Computed values

1. borophosphosilicate glass with a 3:2:14 molar ratio of boron to phosphorus to silicon (model composition Si28B6P4O75), reaction P-O + H2O → P-OH + H-O of one molecule with one P-O bond, at one 1.57 Å bond picked for a low transition state, with the attacked P bonded to 4 O, and the leaving O to 1 P and 1 Si at an angle of 128° to the bond, in the product: r2SCAN+rVV10 (remark: the glass is a bond-switching model) Bader charge of the attacked P 3.74 e, Bader charge of the leaving O -1.45 e, Bader charge of the molecule's O -1.44 e, Bader charge of the transferred H 0.65 e
2. glassy phosphosilicate network of composition Si32P4O74 with 0.125 P atoms per Si, reaction P=O + H2O → P(OH)-OH of one molecule with one P=O bond, at one 1.45 Å bond picked as typical, with the attacked P bonded to O at 1.45, O at 1.57, O at 1.57 and O at 1.58 Å, and the double bond's O to 1 P, before the molecule comes: r2SCAN+rVV10 (remark: the glass is a bond-switching model) Bader charge of the attacked P 3.76 e, Bader charge of the double bond's O -1.47 e